First-principles data

Q: What does r²SCAN give for the Sr-Ir-In compound Sr6IrIn2 [P21/c, no. 14]?
A: The N(EF) including spin-orbit coupling is 0.58 per eV per atom.

Q: What does r2SCAN+rVV10 give for 121Sb Mössbauer spectroscopy of CdRbSbI6 [P312, no. 149]?
A: The isomer shift at Sb nuclei (InSb standard) is -8.61 mm/s, the e²qQ for Sb is 0.13 mm/s, the EFG Vzz (Sb) is -0.31 ×10²¹ V/m² and the electric field gradient asymmetry η at the antimony nucleus is 0.00.

Task: estimate the r2SCAN+U result for Sr2HoMoO6 [P21/c].
Answer: unsigned quadrupole coupling constant (QCC) of Mo 5.24 MHz and highest Mo NQR frequency 1.55 MHz

Task: estimate the r2SCAN+rVV10 result for the lanthanum tin sulfide La6SnS4 [Cmcm, no. 63].
Answer: spin contribution to the total magnetic moment with SOC 0.99 μB per formula unit

Task: estimate the r²SCAN result for the Y-Sc-Mg compound YSc2Mg5 [I4/mmm, no. 139].
Answer: Drude plasma frequency 3.28 eV, root-mean-square Fermi velocity 4.34 ×10⁵ m/s, product of electrical resistivity ρ and carrier mean free path λ 21.3 ×10⁻¹⁶ Ω m², minimum plasma frequency 3.03 eV, maximum Drude plasma frequency 3.72 eV and ρλ product along the best axis 17.4 ×10⁻¹⁶ Ω m²

Q: What does r²SCAN give for Pd2Au5In4 [P2/m]?
A: The dNN(Pd–In) is 2.72 Å, the shortest Au–Au bond length is 2.75 Å and the dNN(Pd–Au) is 2.78 Å.

Q: What does HSE give for CaSrTeSe [R3m, no. 160]?
A: The calculated band gap is 2.4 eV.

Q: What does r2SCAN+rVV10 give for the cesium silver scandium selenide CsAg2Sc3Se6 [C2/m, no. 12]?
A: The energy above the hull (EAH) is 21 meV/atom, the cohesive energy Ec is 4.48 eV atom⁻¹ and the ρ_calc is 5.16 g/cc.

Task: estimate the r²SCAN result for the Ac-Ir-Zn compound AcIrZn [P63/mmc, no. 194].
Answer: ρλ along the worst axis 18.2 ×10⁻¹⁶ Ω m²

Q: What does r²SCAN give for TaVRuAl [F-43m]?
A: The CIELAB lightness L* is 78, the a* (CIELAB colour) is 2, the CIE 1976 b* coordinate is -2 and the chroma (C*ab) is 3.

Q: What does r²SCAN give for the titanium carbide Ti3C [Immm, no. 71]?
A: The ε2^inter(3 eV) is 13 and the ε2^inter(5 eV) is 9.3.

Task: estimate the r2SCAN+rVV10 result for Pb2O2HI [C2/m, no. 12].
Answer: calculated Eg^dir 2.30 eV and calculated SOC-corrected band gap 1.95 eV